Compound & Case & Theory & Remark & Vertical transition level relative to the valence band maximum of GaN, q = +1 → 0 [eV] & Structural relaxation energy after vertical charging, q = +1 to q = 0 [eV] & Vertical transition level relative to the valence band maximum of GaN, q = 0 → +1 [eV] & Structural relaxation energy after vertical charging, q = 0 to q = +1 [eV] & 1D configuration coordinate offset ΔQ, charge states +1/0 [amu^½ Å] \\
\hline
O vacancy close to the SiO$_{2}$/GaN interface for the two polar orientations of GaN & 2.5 Å into amorphous SiO$_{2}$ from interface 1 (Ga face, (0001), of GaN), site bonded to 2 Si & HSE06 & one site in one model; a metastable level; this method missed its lab check; includes rebonding & 2.81 & 1.98 & -0.21 & 1.04 & 2.7 \\